BaAg<sub>2</sub>SiSe<sub>4</sub> (I222) by r2SCAN+rVV10 → rms displacement u<sub>rms</sub> of Si along [100] at T = 298 K 0.096 Å, RMS atomic displacement (Si, b axis, 298 K) 0.102 Å, 298 K rms displacement ⟨u_c²⟩^(1/2) of silicon atoms 0.106 Å, rms displacement u<sub>rms</sub> of Se along [100] at T = 298 K 0.108 Å, RMS atomic displacement (Se, b axis, 298 K) 0.113 Å, 298 K rms displacement ⟨u_c²⟩^(1/2) of selenium atoms 0.124 Å
BaSr4Ni (C2/c) by r2SCAN → main component V<sub>zz</sub> of the EFG tensor at Ba -1.69 ×10²¹ V/m², Ba quadrupolar asymmetry parameter η<sub>Q</sub> 0.94, Ba quadrupolar coupling constant C<sub>Q</sub> (absolute value) 9.67 MHz, frequency of the uppermost Ba NQR line 5.50 MHz, main component V<sub>zz</sub> of the EFG tensor at Ni 0.90 ×10²¹ V/m², Ni quadrupolar asymmetry parameter η<sub>Q</sub> 0.19
Ca<sub>8</sub>Au<sub>2</sub>Zn (Cm), Mössbauer signal from 197Au nuclei by r2SCAN → quadrupolar splitting for Au -0.86 mm/s, main component V<sub>zz</sub> of the EFG tensor at Au -7.48 ×10²¹ V/m², Au quadrupolar asymmetry parameter η<sub>Q</sub> 0.73
BaSr<sub>4</sub>Au<sub>2</sub>O<sub>8</sub> (I4/mmm), Ba<sub>Au</sub> defect by r2SCAN with HSE06 band edges (remark: further charges may be stable) → acceptor ionization energy (0/1−) 1.39 eV, trap depth E<sub>c</sub> − E<sub>t</sub> (0/1−) 1.63 eV
ScCuAu<sub>2</sub> (Pmmn) by r2SCAN → main component V<sub>zz</sub> of the EFG tensor at Au 4.38 ×10²¹ V/m², Au quadrupolar asymmetry parameter η<sub>Q</sub> 0.08, Au quadrupolar coupling constant C<sub>Q</sub> (absolute value) 57.9 MHz, frequency of the uppermost Au NQR line 29.0 MHz
Cs3TlV2Cl9 (C2/m) by r2SCAN+U+rVV10 shifted to the HSE06 gap → lowest photon energy with direct absorption coefficient α<sub>dir</sub> ≥ 1 μm⁻¹ 0.76 eV
ZrAuSn<sub>2</sub> (P4/mmm) by r2SCAN → main component V<sub>zz</sub> of the EFG tensor at Au 13.8 ×10²¹ V/m², Au quadrupolar asymmetry parameter η<sub>Q</sub> 0.00
RbGeVTe<sub>3</sub> (P2<sub>1</sub>/m) by r2SCAN+SOC → magnetocrystalline anisotropy K 0.012 MJ/m³, MAE 0.015 meV per magnetic atom
arsenic(III) selenide (As<sub>2</sub>Se<sub>3</sub>) (P-3m1) by r2SCAN+SOC (remark: The undoped crystal's own electrons and holes change the coefficient by 10 μV/K or more up to 10¹⁸ per cm³ at 600 K and up to 10¹⁹ at 900 K, and the second set's often at heavier doping and lower temperature too. Those values, of which some even have their sign reversed, hang on the gap, and on giving electrons and holes the same relaxation time. r2SCAN usually makes a gap too narrow. HSE06 gives these bands a gap of 0.83 eV) → S<sub>a</sub> (undoped, 300 K) -622 μV/K, Seebeck tensor component S<sub>cc</sub> at 300 K without doping 349 μV/K
HoPt2 (Fd-3m) by PBE0 → heat of formation -1.2 eV atom⁻¹
HgCo(SeCN)4 (I-4) by r2SCAN → main component V<sub>zz</sub> of the EFG tensor at C -3.65 ×10²¹ V/m²
Bi<sub>3</sub>B<sub>7</sub>O<sub>12</sub> (P-1) by r2SCAN shifted to the HSE06 gap → direct-transition absorption coefficient α(589 nm) 9.1 per μm
Ba<sub>5</sub>IrAg (C2/c) by r2SCAN → main component V<sub>zz</sub> of the EFG tensor at Ir -6.19 ×10²¹ V/m², Ir quadrupolar asymmetry parameter η<sub>Q</sub> 0.64, Ir quadrupolar coupling constant C<sub>Q</sub> (absolute value) 122 MHz, frequency of the uppermost Ir NQR line 65.1 MHz
Ag<sub>2</sub>GeTeO<sub>6</sub> (R3) by GW (G₀W₀@r2SCAN) → calculated E<sub>g</sub>^dir 2.70 eV, calculated E<sub>g</sub>^SOC 2.65 eV, calculated E<sub>g</sub>^dir (with SOC) 2.66 eV
Ba<sub>2</sub>GeP<sub>2</sub> (P2<sub>1</sub>/c) by r2SCAN+SOC (remark: The undoped crystal's own electrons and holes change the coefficient by 10 μV/K or more up to 10¹⁸ per cm³ at 600 K and up to 10¹⁹ at 900 K, and the second set's often at heavier doping and lower temperature too. Those values, of which some even have their sign reversed, hang on the gap, and on giving electrons and holes the same relaxation time. r2SCAN usually makes a gap too narrow. HSE06 gives these bands a gap of 0.94 eV) → undoped Seebeck coefficient along the third-best conducting direction at 300 K 674 μV/K
Na<sub>3</sub>PuV<sub>2</sub>S<sub>6</sub> (C2/m) by r2SCAN shifted to the HSE06 gap → direct-transition absorption coefficient α(589 nm) 37 per μm
TlFeS<sub>2</sub> (C2/m) by r2SCAN+SOC → iron orbital moment m<sub>orb</sub> for S ∥ c 0.038 Bohr magnetons, orbital contribution to the Fe magnetic moment with spins oriented along [1 0 0.82] 0.035 Bohr magnetons
AgZnPS<sub>4</sub> (I-4) by r2SCAN → rms atomic displacement of silver per Cartesian direction at 298 K 0.155 Å, rms atomic displacement of zinc per Cartesian direction at 298 K 0.118 Å, rms atomic displacement of phosphorus per Cartesian direction at 298 K 0.096 Å, rms atomic displacement of sulfur per Cartesian direction at 298 K 0.118 Å
CaPtGa<sub>4</sub> (Cmcm) by r2SCAN → main component V<sub>zz</sub> of the EFG tensor at Pt 7.83 ×10²¹ V/m², Pt quadrupolar asymmetry parameter η<sub>Q</sub> 0.20
BaRhAuP (P4/nmm) by r2SCAN → main component V<sub>zz</sub> of the EFG tensor at Rh -1.30 ×10²¹ V/m², Rh quadrupolar asymmetry parameter η<sub>Q</sub> 0.00
Bi6CoO8(SO4)2 (C2) by r2SCAN+U → rms atomic displacement of bismuth per Cartesian direction at 298 K 0.091 Å, rms atomic displacement of cobalt per Cartesian direction at 298 K 0.113 Å, rms atomic displacement of sulfur per Cartesian direction at 298 K 0.104 Å, rms atomic displacement of oxygen per Cartesian direction at 298 K 0.134 Å
Fe<sub>3</sub>NiIr<sub>2</sub> (Cmmm) by r2SCAN → Ir quadrupolar coupling constant C<sub>Q</sub> (absolute value) 150 MHz, frequency of the uppermost Ir NQR line 75.3 MHz
zirconium germanate (ZrGeO<sub>4</sub>) (I4<sub>1</sub>/amd) by r2SCAN → m*<sub>pol</sub> (electron) 1.1 m0
HgZnTe<sub>2</sub> (R3m) by r2SCAN+rVV10 → rms atomic displacement of mercury per Cartesian direction at 298 K 0.203 Å, rms atomic displacement of zinc per Cartesian direction at 298 K 0.146 Å, rms atomic displacement of tellurium per Cartesian direction at 298 K 0.144 Å
MoCoNi (Imm2) by r2SCAN+SOC → cobalt orbital moment m<sub>orb</sub> for S ∥ c 0.074 Bohr magnetons, nickel orbital moment m<sub>orb</sub> for S ∥ c 0.009 Bohr magnetons, orbital contribution to the Co magnetic moment with spins oriented along [0.57 1 0] 0.052 Bohr magnetons, orbital contribution to the Ni magnetic moment with spins oriented along [0.57 1 0] 0.004 Bohr magnetons
CoFeCr<sub>4</sub>S<sub>8</sub> (F-43m) by r2SCAN → minimum Co–S interatomic distance 2.29 Å, minimum Fe–S interatomic distance 2.30 Å, minimum Cr–S interatomic distance 2.40 Å
ε-tantalum mononitride (P-62m), dilute Si dopant by r2SCAN (remark: it replaces Ta) → solute relaxation volume -2.9 Å³ per solute atom
MgHg<sub>2</sub>Se<sub>2</sub>S (Cmc2<sub>1</sub>) by r2SCAN+rVV10 → rms atomic displacement of magnesium per Cartesian direction at 0 K 0.062 Å, rms atomic displacement of mercury per Cartesian direction at 0 K 0.049 Å, rms atomic displacement of selenium per Cartesian direction at 0 K 0.047 Å, rms atomic displacement of sulfur per Cartesian direction at 0 K 0.055 Å
Ba2Ca(BO3)2 (C2/m), Ba on Ca's site by r2SCAN with HSE06 band edges → trap depth E<sub>c</sub> − E<sub>t</sub> (0/1−) 0.40 eV
InSe(0001) (R3m)/BiCuS<sub>2</sub>(100) (Pnma) stack by r2SCAN+rVV10 with HSE06 band edges (remark: this method missed its lab check) → conduction-band offset (film minus the substrate) -0.76 eV
AgBS2 (R3c), at 300 K by r2SCAN → κ<sub>L</sub> along c 0.44 W m⁻¹ K⁻¹
glassy FeTiB (atomic ratio Fe:Ti:B = 68:15:17) by r2SCAN (remark: a learned potential made the glass; the density missed its lab check) → modulus of elasticity 134.124 GPa, mean coordination by solid-angle shells 12.235, mean bond length by solid-angle shells 2.533 Å